| formula | space group | system | theory | remark | result |
|---|---|---|---|---|---|
| Al<sub>3</sub>V | I4/mmm | hop of a host V atom into an adjacent V vacancy, D0_22 (tI8) polymorph, migration path of 3.75 Å, initial-to-final site vector (-1, 0, 0) in crystal coordinates | PBEsol | not checked against measurements; not relaxed in its magnetic state | activation barrier for the jump 6.56 eV |
| hydroxyl-covered monoclinic HfO<sub>2</sub>(-111) with OH densities of 2.3 nm⁻² (terminal) and 2.3 nm⁻² (bridging) | - | C atom (bonded to H, 2 C and Mg, and to Hf of the surface) of intact adsorbed MgCp2, adsorbed at a surface density of 0.76 × 10¹⁴ per cm² | PBEsol ΔSCF on r2SCAN+rVV10 geometries | not checked against measurements; partly dissociated, with a bond stretched by over 18% | C 1s core-level shift (CLS) referenced to the C atom with H, 2 C and Mg neighbors in an isolated MgCp2 molecule -1.51 eV |
| Cu(111) with an adlayer of Si atoms | - | in-plane cell area 0.9 nm² | rev-vdW-DF2 | lies above a mixture of thinner and denser layers in rev-vdW-DF2 | work function at a coverage of 11.1 per nm² 4.74 eV; layer-averaged Bader charge of the adsorbates at a surface density of 11.1 nm⁻² 0.08 e |
| Er-doped tetragonal (P42/nmc) ZrO<sub>2</sub> with Er on 6.25% of cation sites and compensating vacancies on 1.56% of O sites | - | film constrained in plane to the (111) net of the polar phase, biaxially strained by +2%, own lowest-energy orientation, alloy modeled by one Zr<sub>30</sub>Er<sub>2</sub>O<sub>63</sub> SQS | r2SCAN | not checked against measurements; the tetragonal cell is distorted, and is tetragonal only on average | mean electronic dielectric constant 4.94 |
| hydrogenated amorphous silicon carbide (a-SiC:H, 42 at.% H, Si<sub>40</sub>C<sub>44</sub>H<sub>60</sub> cell) | - | reaction Si-C + HF → Si-F + H-C of one molecule with one Si-C bond, one representative site: d(Si–C) = 1.92 Å, attacked Si neighbors 4 C, leaving C neighbors 2 H + 2 Si, ∠Si–C–X = 103°, 109°, 120° from this bond | r2SCAN+rVV10 | barely checked against measurements; the glass is a bond-switching model; probably about 0.2 eV too low, to judge by coupled cluster on molecules; the highest of 2 saddles | energy of the activated complex relative to the free gas and the bare glass 1.96 eV; reaction barrier measured from the molecule's most stable state beside the bond 1.56 eV |
| [Co(NO<sub>3</sub>)(OH)(H<sub>2</sub>O)<sub>4</sub>]⁰(aq) | - | octahedral, quartet, ligand bound by 1 O; ligand, in any protonation state: nitrate | ωB97M-V/SMD//B3LYP-D4 with 12 explicit outer waters | - | total IAO charge of the explicit outer hydration shell -0.04 e |
| the reaction Pt(MeCp)(CH3)2* → Pt(MeCp)(CH3)* + CH3* on Pt(111) | - | - | r2SCAN+rVV10//rev-vdW-DF2 | the same calculation in rev-vdW-DF2 missed its lab check | activation barrier relative to the adsorbed reactant 0.69 eV |
| gaseous AsF4⁻ | - | singlet, anion of: arsenic tetrafluoride | ωB97X-D3(BJ) | - | min. As-F distance (centre to ligand) 1.756 Å; maximum centre-to-ligand As–F distance 1.884 Å; smallest F–As–F bond angle 86 deg; largest F–As–F bond angle 168 deg |
| (20-25) twin boundary in WC-type WC | - | - | LAK + Landauer transport | the same calculation in r2SCAN missed its lab check on pure metals' clean boundaries; a lower structure may exist | RA product 18.8 fΩ m²; mean electron reflectance 79.2 %; Landauer–Büttiker conductance per unit area 0.04211 ×10¹⁵ S/m² |
| a bilayer of α-In2Se3 (fourfold side down) on α-In2Se3 (fourfold side up) in AcBbA BcCaB stacking | - | at +2% biaxial strain, sites lettered from the bottom, anions in capitals | r2SCAN+rVV10 | not checked against measurements; a layer's own planes slip at some shifts, so it may keep its form only by symmetry | VBM with respect to the top-side vacuum level (at 0.35 of the way from Γ to M) -6.797 eV; layer 1 contribution to the VBM (layers counted from the bottom) 93 %; layer 2 contribution to the VBM (layers counted from the bottom) 7 %; conduction band edge at Γ with respect to the vacuum level above the slab -5.944 eV; CBM weight on layer 1 from the bottom 47 %; CBM weight on layer 2 from the bottom 53 % |
| gas-phase dissociation GaEt → Ga + C2H5 | - | - | B2GP-PLYP-D3(BJ)//ωB97X-D3(BJ) | not checked against measurements | bond dissociation energy (BDE) at 0 K 2.40 eV |
| clean (010) face of orthorhombic NiSi (Pnma, shortest axis b) | - | O atom (in OH; bonded to H, and to Si of the surface; donating an H bond to O) of reacted EtCOOH (split into C3H5O (on Ni and Si) and OH (on Si)), adsorbed at a surface density of 0.89 × 10¹⁴ per cm² | RPBE ΔSCF on r2SCAN+rVV10 geometries | not checked against measurements; the thin slab distorts; the surface is metastable, as it has a lower form; other products may be lower | core-level O 1s binding-energy shift (relative to O bonded to H and C in gaseous EtCOOH, after adding the adsorbate-free surface's work function) -4.11 eV |
| perovskite SrTiO3 with 1 Ba for Sr in 4 formula units | - | stress-free, space group Pm | HSE06 on r2SCAN+rVV10 geometries | not checked against measurements; a lower form of the perovskite cell exists | calculated energy band gap 3.49 eV |
| wurtzite AlN with La on 8.33% of the cation sites, with the dopants confined to every second basal plane | - | stress-free, Al44La4N48 cell | r2SCAN+rVV10 | - | effective coordination number of Al 4.0; mean interatomic distance from Al to its bonded neighbors 1.904 Å; effective coordination number of La 4.2; mean interatomic distance from La to its bonded neighbors 2.321 Å; effective coordination number of N 3.7; mean interatomic distance from N to its bonded neighbors 1.908 Å |
| P-4m2 Si<sub>3</sub>Ge with 0.694% of the Si atoms replaced by P (2.5×10²⁰ cm⁻³) | - | ordered alloy, periodic array of neutral dopants, site beside 4 Si, at the undoped r2SCAN lattice, site symmetry -42m, no spin-orbit coupling | LAK on r2SCAN geometries | the same calculation in HSE06 missed its lab check; another form is close in energy, and other methods may prefer it; the sampled k-points may miss some valleys | E<sub>F</sub> − E<sub>VBM</sub> 1.151 eV; optical effective mass of the conduction electrons 0.449 mₑ; ħω_p 0.878 eV |
| the fourth intermediate in the aqueous cleavage of the Si-O bond of Si(CH2SiH3)(OH)2-OSiH3 (a cluster model of a low-k film or a silane's monolayer) by HF with H3O⁺ | - | 3 further explicit waters, etchant at 1 mol/L, its parts already together, associative path; at this point: adduct | B3LYP-D4/C-PCM | - | silicon–oxygen separation along the bond to the leaving group 2.001 Å; Si–F distance to the incoming group 1.706 Å; angle between the newly bound group and the leaving group at the reaction center 175 deg |
| non-crystalline In-Ga oxide of metal composition In:Ga = 1:2 | - | Ga atom (neighbours O at 1.82, 1.82, 1.88 and 1.89 Å; nearest metal Ga at 3.05 Å), defect-free, melt-quenched sample 1 | LAK ΔSCF on r2SCAN geometries | not checked against measurements; a learned potential made the glass | Ga 2p core-level shift (CLS) from the mean Ga binding energy in the pristine film 0.10 eV |
| CH<sub>3</sub>C(CH<sub>2</sub>)CH<sub>3</sub>/W(110) adsorption system | - | - | optB88-vdW//rev-vdW-DF2 | the same calculation in rev-vdW-DF2 missed its lab check | ΔE<sub>ads</sub> (negative for stable adsorption) -1.58 eV; formation energy (reference species: CH<sub>4</sub>(g), H<sub>2</sub>(g)) 1.69 eV |
| gaseous SiMe2(NHMe) | - | name: dimethyl(methylamido)silicon | ωB97M-V//ωB97X-D3(BJ) | - | Si 3p contribution to the orbital from which the electron is removed in vertical ionisation 49 %; N 2p contribution to the orbital from which the electron is removed in vertical ionisation 16 %; Si 3s contribution to the orbital from which the electron is removed in vertical ionisation 14 %; H 1s contribution to the orbital from which the electron is removed in vertical ionisation 8 %; C 2p contribution to the orbital from which the electron is removed in vertical ionisation 6 %; weight of the vertical-ionisation hole orbital outside the span of the occupied free-atom shells 5 % |
| (110) surface of silicon with every outermost atom terminated by a single hydrogen atom | - | etch step (*Si)(*SiH)2SiF + HF(g) → (*SiH)2SiF2 + *SiH (HF breaking the Si-Si back bond), simulation cell of 1.25 nm² | r2SCAN+rVV10 | - | zero-point vibrational energy (ZPVE) correction to the barrier height from the adsorbed state -0.08 eV; zero-point vibrational energy (ZPVE) contribution to the transition state energy relative to isolated reactants -0.02 eV; zero-point energy correction to the adsorption energy prior to reaction 0.06 eV; ZPE correction to the reaction energy (separated reactants → product) 0.02 eV |
| pair of neutral S and Ta atoms in vacuum | - | lowest-lying state found, measured from the free-atom dissociation limit | scalar-relativistic PBE0 | not checked against measurements; lacks spin-orbit coupling, which matters here | interatomic potential at 0.9 Å 197.5 eV; interatomic potential at 1 Å 123.9 eV; interatomic potential at 1.1 Å 78.48 eV; interatomic potential at 1.2 Å 49.68 eV; interatomic potential at 1.3 Å 31.00 eV; interatomic potential at 1.4 Å 17.64 eV |
| gaseous Cr(CO)2 | - | name: dicarbonylchromium | B2GP-PLYP-D3(BJ)//ωB97X-D3(BJ) | this method's mean absolute error is over its lab check's limit | ionization energy (adiabatic) 5.18 eV |
| the gas-phase dissociation Ir(EtCp)2⁺ → Ir(EtCp)⁺ + EtCp | - | - | ωB97M-V//ωB97X-D3(BJ) | not checked against measurements | ΔE<sub>diss</sub>(0 K) 7.04 eV |
| 6-monolayer-thick WSe<sub>2</sub> film with AbA/BcB/CaC/AbA/BcB/CaC stacking order | - | atomic planes listed from the bottom, A/B/C for anions and a/b/c for cations | r2SCAN+rVV10 | not checked against measurements | V_2 − V_1 (mean electrostatic potential at each layer's atoms, layers numbered from the bottom) -40.6 mV; Δn<sub>e</sub> transferred upwards from layer 1 to layer 2 1.35 ×10¹² cm⁻²; V_3 − V_2 (mean electrostatic potential at each layer's atoms, layers numbered from the bottom) -49.0 mV; Δn<sub>e</sub> transferred upwards from layer 2 to layer 3 1.45 ×10¹² cm⁻²; V_4 − V_3 (mean electrostatic potential at each layer's atoms, layers numbered from the bottom) -49.3 mV; Δn<sub>e</sub> transferred upwards from layer 3 to layer 4 1.46 ×10¹² cm⁻² |